{"compound": "4-atom W cluster on bare hexagonal La₂O₃(0001)", "system": "minimum-energy surface-parallel geometry", "method": "r²SCAN+rVV10", "minimum W-W interatomic distance in the cluster [Å]": 2.37, "nearest-neighbour distance to surface O [Å]": 1.99, "Σq_Bader over the cluster atoms [e]": 0.55, "net spin magnetisation of the cluster by Hirshfeld partitioning [μ_B]": 1.7, "adhesion energy relative to the free cluster frozen in its supported geometry (positive = bound) [eV]": 6.86}